First-principles data

FeAl(BO<sub>3</sub>)<sub>2</sub> [R-3, No. 148] | r2SCAN+U | mean atoms-in-molecules (AIM) charge on Fe: 2.02 e | mean atoms-in-molecules (AIM) charge on Al: 2.61 e | mean atoms-in-molecules (AIM) charge on B: 2.43 e | mean atoms-in-molecules (AIM) charge on O: -1.58 e
SrLa<sub>5</sub>Sb<sub>6</sub> [C2/m, No. 12] | r2SCAN+rVV10 | mean atoms-in-molecules (AIM) charge on Sr: 1.40 e | mean atoms-in-molecules (AIM) charge on La: 1.60 e | mean atoms-in-molecules (AIM) charge on Sb: -1.56 e
TlAlCr<sub>2</sub>O<sub>8</sub> [C2/m, No. 12] | r²SCAN | mean atoms-in-molecules (AIM) charge on Tl: 0.92 e | mean atoms-in-molecules (AIM) charge on Al: 2.61 e | mean atoms-in-molecules (AIM) charge on Cr: 2.22 e | mean atoms-in-molecules (AIM) charge on O: -1.00 e
Ni<sub>8</sub>RuPt<sub>2</sub> [P-1, No. 2] | r²SCAN | mean atoms-in-molecules (AIM) charge on Ni: 0.16 e | mean atoms-in-molecules (AIM) charge on Ru: 0.04 e | mean atoms-in-molecules (AIM) charge on Pt: -0.67 e
orthorhombic Pt3 Rb2 S6 U1 [Fmmm] | r²SCAN | mean atoms-in-molecules (AIM) charge on Rb: 0.86 e | mean atoms-in-molecules (AIM) charge on Pt: 0.15 e | mean atoms-in-molecules (AIM) charge on U: 2.09 e | mean atoms-in-molecules (AIM) charge on S: -0.71 e
Cu5Ag2 [C2/m] | r²SCAN | mean atoms-in-molecules (AIM) charge on Cu: 0.03 e | mean atoms-in-molecules (AIM) charge on Ag: -0.08 e
Tl<sub>2</sub>CdUBr<sub>8</sub> [P2/m, No. 10] | r2SCAN+U | mean atoms-in-molecules (AIM) charge on Tl: 0.73 e | mean atoms-in-molecules (AIM) charge on Cd: 1.08 e | mean atoms-in-molecules (AIM) charge on U: 2.27 e | mean atoms-in-molecules (AIM) charge on Br: -0.60 e
La<sub>2</sub>HfCo [Pnma, No. 62] | r²SCAN | mean atoms-in-molecules (AIM) charge on La: 0.80 e | mean atoms-in-molecules (AIM) charge on Hf: 0.17 e | mean atoms-in-molecules (AIM) charge on Co: -1.78 e
Ba2Gd2O5 [P4mm] | r²SCAN | mean atoms-in-molecules (AIM) charge on Ba: 1.53 e | mean atoms-in-molecules (AIM) charge on Gd: 2.03 e | mean atoms-in-molecules (AIM) charge on O: -1.43 e
AgNbS3 [P-1] | r2SCAN+rVV10 | mean atoms-in-molecules (AIM) charge on Ag: 0.46 e | mean atoms-in-molecules (AIM) charge on Nb: 1.93 e | mean atoms-in-molecules (AIM) charge on S: -0.80 e
LiMgPdSn-type MnFeCoSi | r²SCAN | mean atoms-in-molecules (AIM) charge on Mn: 0.22 e | mean atoms-in-molecules (AIM) charge on Fe: 0.22 e | mean atoms-in-molecules (AIM) charge on Co: -0.26 e | mean atoms-in-molecules (AIM) charge on Si: -0.18 e
Zr<sub>6</sub>CoPd<sub>2</sub> [P-62m, No. 189] | r²SCAN | mean atoms-in-molecules (AIM) charge on Zr: 0.97 e | mean atoms-in-molecules (AIM) charge on Co: -2.01 e | mean atoms-in-molecules (AIM) charge on Pd: -1.90 e
V<sub>2</sub>Al<sub>5</sub>Ge<sub>5</sub> [Cmcm, No. 63] | r²SCAN | mean atoms-in-molecules (AIM) charge on V: 0.65 e | mean atoms-in-molecules (AIM) charge on Al: 1.38 e | mean atoms-in-molecules (AIM) charge on Ge: -1.64 e
Ti<sub>2</sub>V<sub>4</sub>Ge<sub>3</sub>C<sub>3</sub> [C2/c, No. 15] | r²SCAN | mean atoms-in-molecules (AIM) charge on Ti: 1.53 e | mean atoms-in-molecules (AIM) charge on V: 1.27 e | mean atoms-in-molecules (AIM) charge on Ge: -0.87 e | mean atoms-in-molecules (AIM) charge on C: -1.85 e
HfGa<sub>12</sub> [Im-3, No. 204] | r²SCAN | mean atoms-in-molecules (AIM) charge on Hf: 1.20 e | mean atoms-in-molecules (AIM) charge on Ga: -0.10 e
ErPtGa [Pnma, No. 62] | r²SCAN | mean atoms-in-molecules (AIM) charge on Er: 1.67 e | mean atoms-in-molecules (AIM) charge on Pt: -1.79 e | mean atoms-in-molecules (AIM) charge on Ga: 0.12 e
Sc<sub>6</sub>GeTe<sub>5</sub> [C2/m, No. 12] | r²SCAN | mean atoms-in-molecules (AIM) charge on Sc: 1.54 e | mean atoms-in-molecules (AIM) charge on Ge: -2.21 e | mean atoms-in-molecules (AIM) charge on Te: -1.41 e
Sc<sub>6</sub>CrO<sub>12</sub> [R-3, No. 148] | r²SCAN | mean atoms-in-molecules (AIM) charge on Sc: 2.11 e | mean atoms-in-molecules (AIM) charge on Cr: 2.33 e | mean atoms-in-molecules (AIM) charge on O: -1.25 e
CaMgPt2Ga4 [Amm2] | r²SCAN | mean atoms-in-molecules (AIM) charge on Ca: 1.37 e | mean atoms-in-molecules (AIM) charge on Mg: 1.60 e | mean atoms-in-molecules (AIM) charge on Pt: -1.73 e | mean atoms-in-molecules (AIM) charge on Ga: 0.12 e
In<sub>3</sub>Te<sub>4</sub> [P-43m, No. 215] | r2SCAN+rVV10 | mean atoms-in-molecules (AIM) charge on In: 0.73 e | mean atoms-in-molecules (AIM) charge on Te: -0.55 e
Fe<sub>6</sub>OF<sub>11</sub> [Cm, No. 8] | r2SCAN+U | mean atoms-in-molecules (AIM) charge on Fe: 1.67 e | mean atoms-in-molecules (AIM) charge on O: -1.22 e | mean atoms-in-molecules (AIM) charge on F: -0.80 e
La2ScTiS6 [P21/c] | r²SCAN | mean atoms-in-molecules (AIM) charge on La: 1.96 e | mean atoms-in-molecules (AIM) charge on Sc: 1.86 e | mean atoms-in-molecules (AIM) charge on Ti: 1.73 e | mean atoms-in-molecules (AIM) charge on S: -1.25 e
LaY<sub>7</sub>O<sub>12</sub> [I2<sub>1</sub>2<sub>1</sub>2<sub>1</sub>, No. 24] | r²SCAN | mean atoms-in-molecules (AIM) charge on La: 2.09 e | mean atoms-in-molecules (AIM) charge on Y: 2.21 e | mean atoms-in-molecules (AIM) charge on O: -1.46 e
Cr<sub>2</sub>CoRh [Pmmm, No. 47] | r²SCAN | mean atoms-in-molecules (AIM) charge on Cr: 0.67 e | mean atoms-in-molecules (AIM) charge on Co: -0.39 e | mean atoms-in-molecules (AIM) charge on Rh: -0.94 e